DFT results

Within rev-vdW-DF2, CH* + O* → OH* + C* on the Ni(111) surface (remark: this method missed its lab check) is found to have an activation barrier from the separately adsorbed reactants of 1.81 eV.

the reaction CH3NC(CH3)O* + O* → CH3NC(CH2)O* + OH* on Ru(10-11) was studied in r2SCAN+rVV10//rev-vdW-DF2 (remark: the same calculation in rev-vdW-DF2 missed its lab check; the barrier may be too low, as DFT didn't follow the whole path), where its activation barrier from the separately adsorbed reactants equals 1.20 eV.

Within optB88-vdW//rev-vdW-DF2, the reaction Ir(EtCp)* + O* → Ir* + cyclo[C(CH2CH3)(O)CHCHCHCH]* on Ir(211) (remark: the same calculation in rev-vdW-DF2 missed its lab check; the saddle is only one stage's, and another may be higher; DFT didn't follow the whole path) is found to have an activation barrier from the separately adsorbed reactants of 2.77 eV.

the reaction MoCp2Cl2* + Si* → MoCp2Cl* + SiCl* on Mo(110) was studied in optB88-vdW//rev-vdW-DF2 (remark: the same calculation in rev-vdW-DF2 missed its lab check; the barrier may be too low, as DFT didn't follow the whole path; the barrier may be far too high, as the path may not begin at the reactant's lowest pose), where its activation barrier from the separately adsorbed reactants equals 1.28 eV.

the surface reaction Al(CH3)3Cl(ads) + WCl5(ads) → Al(CH3)2Cl(ads) + W(CH3)Cl5(ads) on W(110) was studied in r2SCAN+rVV10//rev-vdW-DF2 (remark: the same calculation in rev-vdW-DF2 missed its lab check; a bond is so stretched that an adsorbate may be little more than its pieces; the path may not begin at the reactant's pose; only an estimate, as no saddle converged; the top lies below the separated reactants or products), where its activation barrier from the separately adsorbed reactants equals 2.11 eV.

Within rev-vdW-DF2, the conversion of adsorbed TiCl4 and adsorbed AlH2 into adsorbed AlH2Cl and adsorbed TiCl3 on Al-terminated Al3Ti(110) (remark: this method missed its lab check) is found to have an activation barrier from the separately adsorbed reactants of 0.38 eV.

NbBr* + H* → Nb* + HBr* on the silicon-terminated (10-12) surface of NbSi2 was studied in RPBE//rev-vdW-DF2 (remark: only an estimate, as no saddle converged; the top lies below the separated reactants or products), where its activation barrier from the separately adsorbed reactants equals 2.38 eV.

the surface step RhCl(CO)2* + AlCl2* → Rh(CO)2* + AlCl3* on the Al/Rh-terminated (110) face of RhAl was studied in optB88-vdW//rev-vdW-DF2 (remark: the same calculation in rev-vdW-DF2 missed its lab check; close to its periodic image, so may depend on the cell's size; the saddle is only one stage's, and another may be higher; DFT didn't follow the whole path; the top lies below the separated reactants or products), where its activation barrier from the separately adsorbed reactants equals -0.12 eV.

Within RPBE//rev-vdW-DF2, the reaction H2O* + Cl* → HCl* + OH* on Mo/Si-terminated tetragonal MoSi2(110) is found to have an activation barrier from the separately adsorbed reactants of 1.03 eV.

the reaction CH2CHCH* + O* → CH2CHC* + OH* on Rh(111) was studied in RPBE//rev-vdW-DF2, where its activation barrier from the separately adsorbed reactants equals 1.32 eV.

Within RPBE//rev-vdW-DF2, the NH3 + F → NH2 + HF reaction with all species adsorbed on Al/Co-terminated CoAl(110) (remark: a lower minimum lies just before the saddle) is found to have an activation barrier from the separately adsorbed reactants of 1.10 eV.

Within r2SCAN+rVV10//rev-vdW-DF2, the reaction TiI4* + SiI3* → TiI3* + SiI4* on Si-terminated C54-TiSi2(111) (remark: the same calculation in rev-vdW-DF2 missed its lab check; close to its periodic image, so may depend on the cell's size) is found to have an activation barrier from the separately adsorbed reactants of 0.75 eV.

Within r2SCAN+rVV10//rev-vdW-DF2, the reaction MoO2Br2* + H* → MoO2Br* + HBr* on Si-terminated Mo3Si(110) (remark: the same calculation in rev-vdW-DF2 missed its lab check; only an estimate, as no saddle converged) is found to have an activation barrier from the separately adsorbed reactants of 1.72 eV.

Within r2SCAN+rVV10//rev-vdW-DF2, the reaction Al(C2H5)3F* + IrF5* → Al(C2H5)2F* + Ir(C2H5)F5* on Al/Ir-terminated IrAl(110) (remark: the same calculation in rev-vdW-DF2 missed its lab check; a bond is so stretched that an adsorbate may be little more than its pieces; a lower path, on which other bonds change too, may exist; a lower minimum lies just before the saddle; only an estimate, as no saddle converged; further bonds break past the saddle) is found to have an activation barrier from the separately adsorbed reactants of 2.23 eV.

the reaction of Al(CH3CH(CH2)CH3)3F* with TaF4* to form Al(CH3CH(CH2)CH3)2F* and Ta(CH3CH(CH2)CH3)F4* on aluminum-terminated Al3Ta(110) was studied in rev-vdW-DF2 (remark: this method missed its lab check; the barrier may be too low, as DFT didn't follow the whole path), where its activation barrier from the separately adsorbed reactants equals 1.34 eV.

the surface step Al(CH3)2Cl* + ScBr3* → Al(CH3)2BrCl* + ScBr2* on the Al/Sc-terminated (111) face of Al3Sc was studied in rev-vdW-DF2 (remark: this method missed its lab check; a lower path, on which other bonds change too, may exist; only an estimate, as no saddle converged), where its activation barrier from the separately adsorbed reactants equals 1.40 eV.

the reaction RuH* + H* → Ru* + H2* on Ru/Si-terminated CsCl-type RuSi(110) was studied in rev-vdW-DF2 (remark: this method missed its lab check; a lower path, on which other bonds change too, may exist), where its activation barrier from the separately adsorbed reactants equals 1.36 eV.

the reaction Ta((CH3)3CN)(N(CH3)2)3* + H* → Ta((CH3)3CN)(N(CH3)2)2* + HN(CH3)2* on Si-terminated TaSi2(10-12) was studied in optB88-vdW//rev-vdW-DF2 (remark: the same calculation in rev-vdW-DF2 missed its lab check; the saddle is only one stage's, and another may be higher; DFT didn't follow the whole path), where its activation barrier from the separately adsorbed reactants equals 1.27 eV.

the CHCHCHCHCHCHCCH + O → CHCHCHCHCHCHCC + OH reaction with all species adsorbed on Cu(111) was studied in optB88-vdW//rev-vdW-DF2 (remark: the same calculation in rev-vdW-DF2 missed its lab check; close to its periodic image, so may depend on the cell's size), where its activation barrier from the separately adsorbed reactants equals 0.67 eV.

Within r2SCAN+rVV10//rev-vdW-DF2, the reaction H2* + Cl* → HCl* + H* on Al-terminated θ-CuAl2(001) (remark: the same calculation in rev-vdW-DF2 missed its lab check; the top lies below the separated reactants or products) is found to have an activation barrier from the separately adsorbed reactants of 1.33 eV.

Within optB88-vdW//rev-vdW-DF2, the surface reaction HCl* + O* → OH* + Cl* on the Co/Si-terminated CoSi2(110) surface (remark: the same calculation in rev-vdW-DF2 missed its lab check; a lower minimum lies just before the saddle; the top lies below the separated reactants or products) is found to have an activation barrier from the separately adsorbed reactants of -0.14 eV.

the reaction TiCl4* + AlCl2* → AlCl3* + TiCl3* on Al-terminated γ-TiAl(110) was studied in optB88-vdW//rev-vdW-DF2 (remark: the same calculation in rev-vdW-DF2 missed its lab check), where its activation barrier from the separately adsorbed reactants equals 0.37 eV.

Within RPBE//rev-vdW-DF2, MoO(OH)Cl2* + H* → MoOCl2* + H2O* on the Mo/N-terminated β-Mo2N(001) surface is found to have an activation barrier from the separately adsorbed reactants of 2.00 eV.

Within RPBE//rev-vdW-DF2, the conversion of adsorbed Al(CH3)3 and adsorbed RuF5 into adsorbed Al(CH3)3F and adsorbed RuF4 on Al-terminated RuAl(100) (remark: a lower minimum lies just before the saddle; DFT didn't follow the whole path) is found to have an activation barrier from the separately adsorbed reactants of 0.25 eV.